r2SCAN+U, scaled to measurement predicts that corundum-type Mg4Ta2O9 [P-3c1] (ion: Mn2+) has a Mn²⁺ emission energy (r2SCAN+U) of 1.67 eV.